DFT results

1. cassiterite (tin dioxide), N-vacancy pair (N_O–v_O), charge +2, spin 1/2, about C2v symmetry, nucleus: N with 3 Sn at 2.07 to 2.25 Å, part of the defect and with the most spin: DD-PBE0 on HSE06 geometries isotropic hyperfine parameter A_iso of ¹⁴N 33.0 MHz, b(¹⁴N) in A∥ = a + 2b 42.2 MHz, CQ(¹⁴N) 3.44 MHz, local spin population from Voronoi analysis 0.940 electrons
2. Ca-doped, O-deficient tetragonal ZrO2 (P42/nmc) with Ca on 6.25% of cation sites and compensating vacancies on 3.12% of O sites, on a (111) polar-phase template at -2% epitaxial strain, in its own energetically favored orientation, one Zr30Ca2O62 quasirandom configuration: GGA-PBEsol (remark: not checked against measurements; the tetragonal cell is distorted, and is tetragonal only on average) shortest edge length of the pseudo-cubic unit cell 5.093 Å, intermediate edge length of the pseudocubic cell 5.104 Å, length of the longest pseudocubic cell edge 5.126 Å
3. interstitial H in a non-crystalline In-Ga-Zn mixed oxide (In:Ga:Zn = 1:1:2 by moles of metal), 162-atom supercell, sample 5: HISS + transition-state theory with r²SCAN prefactors (remark: a learned potential made the glass; the activation energy is too high, to judge by measurements) log10 of the defect diffusion coefficient in cm²/s for charge state +1 at 100 °C -19.2, log10 of the defect diffusion coefficient in cm²/s for charge state +1 at 200 °C -15.4, log10 of the defect diffusion coefficient in cm²/s for charge state +1 at 300 °C -13.0, log10 of the defect diffusion coefficient in cm²/s for charge state +1 at 400 °C -11.3
4. aqueous oxidation of the Si-Si bond of Si(SiH3)(NH2)(OH)-SiH3 (a cluster model of silicon with nitrogen) by H2O2, 3 extra explicit H2O, [etchant] = 1 M, multistep oxidation pathway: ωB97M-V/SMD//B3LYP-D4 (remark: this method missed its lab check) ΔG(separated reactants → reactant complex) at 25 °C 35.0 kJ mol⁻¹, first transition-state Gibbs energy referenced to infinitely separated reactants (silicon–oxygen bond formation and 4 hydrogen transfers, 25 °C) 68.9 kJ mol⁻¹, ΔG of the adduct intermediate with respect to the separate reactants at 25 °C -8.0 kJ mol⁻¹, G_rel of TS2 (Si–O formation + Si–Si scission + O–O scission + H transfer, 25 °C, zero at isolated reactants) 52.3 kJ mol⁻¹, G(product complex) − G(separated reactants) at 25 °C -541.1 kJ mol⁻¹
5. methanol adsorbed on clean Co(0001), molecular adsorption, coverage 1.19 nm⁻²: rev-vdW-DF2 (remark: the same calculation in r2SCAN+rVV10 missed its lab check) ΔE_ads (negative means binding) -0.57 eV
6. amorphous InGaZnO4 of low density (5.53 g/cm³), O atom (bonded to 2 In and 1 Zn; 3.10 Å from the defect) at an O vacancy holding two H (charge 0; as two H on metals; the missing O was bonded to 3 In and 1 Ga; nearest metals Ga at 1.9 Å, In at 2.3 Å, In at 2.4 Å, In at 2.8 Å and In at 3.6 Å): r²SCAN (remark: not checked against measurements; a learned potential made the glass; includes a lasting rearrangement of the glass; with the core hole its sign may differ) initial-state oxygen 1s core-electron binding energy minus its mean value in the film without defects -0.27 eV, initial-state oxygen 1s core-electron binding energy minus that of the same atom without the defect -0.01 eV
7. hydrogen-terminated Ge(110) surface, reaction SiCl2(g) + H* → SiHCl2* (insertion in a surface bond) at a surface Ge atom, periodic surface cell, 1.36 nm²: transition-state theory on ωB97M-V//r²SCAN+rVV10 (remark: not checked against measurements) log10 of the rate in s⁻¹ per unoccupied site for gas-phase reactant at 1 Torr crossing the barrier at 300 °C -2.7, log10 of the rate in s⁻¹ per unoccupied site for gas-phase reactant at 1 Torr crossing the barrier at 400 °C -2.0, log10 of the rate in s⁻¹ per unoccupied site for gas-phase reactant at 1 Torr crossing the barrier at 500 °C -1.6, base-10 logarithm of the rate constant (s⁻¹) at 300 °C, with the adsorbed state as the initial state 5.4, base-10 logarithm of the rate constant (s⁻¹) at 400 °C, with the adsorbed state as the initial state 6.4, base-10 logarithm of the rate constant (s⁻¹) at 500 °C, with the adsorbed state as the initial state 7.2
8. the gas-phase dissociative electron attachment e⁻ + AlMe2(OCH2CF3) → AlMe2⁻ + OCH2CF3: ωB97M-V//ωB97X-D3(BJ) (remark: not checked against measurements) reaction threshold energy from thermochemistry at 0 K 4.33 eV
9. a-SiCN:H with 39 at.% H (modeled as Si36N22C28H54), reaction Si-CH3 + HF → Si-F + CH4 of one molecule with one Si-CH3 bond, attack on Si bonded to 3 N and 1 C, cleaving one typical 1.86 Å bond to C that carries 3 H and 1 Si, at 109°, 112° and 113° to that bond: PBE0-D3(BJ) on r²SCAN+rVV10 geometries (remark: the same calculation in r2SCAN+rVV10 missed its lab check on reaction energies; the glass is a bond-switching model) final-state energy relative to the free reactant molecule and pristine glass (by-product in the gas phase, negative if exoergic) -1.51 eV
10. rutile-phase TiO2 containing 2 Pb in place of Ti and 2 vacant O sites per 8 formula units, lowest-energy arrangement identified, zero stress, space group Cm (No. 8), axes of the ideal rutile cell with a ≤ b: PBEsol on r²SCAN+rVV10 geometries (remark: not checked against measurements; the rutile cell is probably only metastable; the rutile cell is partly reconstructed) average Born effective charge of Ti along the a axis 5.85 e, avg. Ti Born effective charge (BEC, bb component) 5.85 e, Born effective charge along c averaged over all Ti ions 5.49 e, average Born effective charge of Pb along the a axis 3.47 e, avg. Pb Born effective charge (BEC, bb component) 3.47 e, Born effective charge along c averaged over all Pb ions 3.31 e
11. V_O near the a-ZrO2/a-SiO2 interface, a-ZrO2 side, 5.6 Å from interface 1, site with 3 Zr nearest neighbors: r²SCAN (remark: one site in one model; shallow levels aren't counted; a lower structure may be missing) preferred charge state for a Fermi level at the valence band top of amorphous ZrO2 2 e, stable charge state at the CBM of amorphous ZrO2 0.00 e
12. α-quartz SiO2(0001) surface with 9.7 F atoms/nm², etch step (*O)SiF3 + CF2(g) → SiF3-CF2-*O (CF2 inserting into the Si-O back bond; once the site has reacted with 1 HF), supercell cross-section 1.44 nm²: transition-state theory on HSE06-D3(BJ)//r²SCAN+rVV10 with a CCSD(T) cluster correction (remark: r2SCAN+rVV10 missed its lab check on barriers) log10 of the forward rate per vacant site (s⁻¹) from the gas at a reactant partial pressure of 1 Torr and 25 °C -25.5, log10 of the forward rate per vacant site (s⁻¹) from the gas at a reactant partial pressure of 1 Torr and 250 °C -14.5, log10 of the forward rate per vacant site (s⁻¹) from the gas at a reactant partial pressure of 1 Torr and 600 °C -8.4, log10 of the forward rate constant (s⁻¹) at 25 °C, starting from the adsorbed reactant -17.8, log10 of the forward rate constant (s⁻¹) at 250 °C, starting from the adsorbed reactant -5.9
13. cobalt aluminide in Pm-3m, Cl at an interstitial site (Cl_i), at 1 bar Cl2, assuming no compound formation: r²SCAN (remark: not checked against measurements; run without spin, though r2SCAN would give the crystal moments; the small cell strains the interstitial, raising its energy) common logarithm of the equilibrium Cl-to-host atom ratio in solid solution at 100 °C -109.0, common logarithm of the equilibrium Cl-to-host atom ratio in solid solution at 400 °C -62.4, common logarithm of the equilibrium Cl-to-host atom ratio in solid solution at 800 °C -40.7
14. isolated Fe⁰–Cd⁰ atom pair, lowest electronic state found, relative to the separated-atom limit: scalar-relativistic MP2 (remark: not checked against measurements) two-body interaction energy at 0.3 Å separation 7987.8 eV, two-body interaction energy at 0.35 Å separation 5373.2 eV, two-body interaction energy at 0.4 Å separation 3743.2 eV, two-body interaction energy at 0.45 Å separation 2697.2 eV, two-body interaction energy at 0.6 Å separation 1052.9 eV, two-body interaction energy at 0.7 Å separation 586.4 eV
15. polar orthorhombic Hf0.5Zr0.5O2 (space group 29) with cation-site Mg at 3.12% and compensating O vacancies on 1.56% of the O sublattice, biaxially strained (+2%) (111) film, one Zr16Hf15MgO63 special quasi-random supercell, monodomain state, direction 1 the long axis and direction 3 the polar axis, with P measured from fluorite: r²SCAN+rVV10 e33 (clamped-ion) 0.58 C/m², e33 (internal-strain contribution) -1.80 C/m², C33 (clamped-ion) 417 GPa
16. isolated Ne⁰–In⁰ atom pair, lowest electronic state found, relative to the separated-atom limit: scalar-relativistic MP2 (remark: not checked against measurements) two-body interaction energy at 0.5 Å separation 974.7 eV, two-body interaction energy at 0.6 Å separation 550.9 eV, two-body interaction energy at 0.7 Å separation 330.3 eV, two-body interaction energy at 0.8 Å separation 208.5 eV, two-body interaction energy at 0.9 Å separation 136.0 eV, two-body interaction energy at 1 Å separation 88.50 eV
17. the aqueous cleavage of the Si-N bond of Si(OPO(OH)2)(OH)2-NHSiH3 (a cluster model of nitride in phosphoric acid) by HF2⁻, 3 further explicit waters, etchant at 1 mol/L, associative path: ωB97M-V/SMD//B3LYP-D4 (remark: this method missed its lab check) reactant complex (RC) electronic energy relative to infinitely separated reactants -92.6 kJ mol⁻¹, TS1 electronic energy relative to infinitely separated reactants (Si-F bond forming, H transferring) -68.0 kJ mol⁻¹, electronic energy of intermediate 1 (adduct) referenced to the infinitely separated reactants -108.9 kJ mol⁻¹, electronic energy of the transition state involving 3 hydrogen transfers (TS2) referenced to the infinitely separated reactants -78.1 kJ mol⁻¹, electronic energy of the addition intermediate Int2 relative to the separated-reactant asymptote -127.3 kJ mol⁻¹, relative electronic energy of TS3 (Si-N scission, separated reactants set to zero) -107.4 kJ mol⁻¹
18. gas-phase dissociation AlMe3(PMe3) → AlMe3 + PMe3: r²SCAN-D4//ωB97X-D3(BJ) (remark: not checked against measurements) energy required to break the bond at T = 0 K 0.97 eV
19. HfCl4 adsorbed on Si0.5Ge0.5(100)-(2×1), with one Cl on each dimer atom, coverage 0.82 per nm², intact: r²SCAN+rVV10 in VASP (remark: not checked against measurements; one random arrangement of the alloy) ΔE_ads (negative means binding) -0.37 eV
20. layered hexagonal phase of Al0.75Sc0.25N with an yttrium cation fraction of 16.7%, constrained to stay flat, in-plane cell vectors of the wurtzite phase's (0001) plane scaled by +1% biaxial strain, one special quasi-random Al28Sc12Y8N48 cell: r²SCAN (remark: the same calculation in HSE06 missed its lab check) calculated energy gap (counting any defect levels) 1.70 eV
21. the reaction Mo((CH3)3CN)2(N(CH3)2)N* → Mo((CH3)3CN)2(N(CH3)2)* + N* on Mo/N-terminated β-Mo2N(001): optB88-vdW//rev-vdW-DF2 (remark: this method puts whole depositions too far uphill; the program warned about an electronic state) reaction energy with each species adsorbed separately -0.10 eV
22. bare W(110), reaction Mo(cht)(CO)3 → C10H7MoO3* + H* (by C-H scission; Mo(cht)(CO)3 = tricarbonyl(cycloheptatriene)molybdenum) at a full inhibitor layer of trimethoxy(propyl)silane (bound by Si(nPr)(OMe)3 → SiC5H13O2* + CH2O* + ½ H2; 2.0 per nm²), 1.48 nm² cell: rev-vdW-DF2//r²SCAN+rVV10 (remark: not checked against measurements; a product has no bond to the surface, and might desorb; the inhibitors move aside, over an unknown barrier) ΔE_rxn (separated reactants → adsorbed products) -0.34 eV
23. H atom transfer from adsorbed CH3CCH to the Al-terminated RuAl(100) surface, leaving CH2CCH*: harmonic transition-state theory on rev-vdW-DF2 (remark: this method missed its lab check on barriers; the program warned about an electronic state) log10 k_fwd (s⁻¹) at 200 °C -1.3, log10 k_fwd (s⁻¹) at 300 °C 1.1, log10 k_fwd (s⁻¹) at 400 °C 2.8
24. Ti(N(CH3)2)3Cp adsorbed on Si/Ti-terminated C54-TiSi2(131) (axes a < b < c): detailed balance with unit sticking on rev-vdW-DF2 (remark: this method missed its lab check on binding energies; some starts fell apart, so it may be short-lived) log10(k_des/s⁻¹) at 200 °C -1.7, log10(k_des/s⁻¹) at 300 °C 2.0, log10(k_des/s⁻¹) at 400 °C 4.6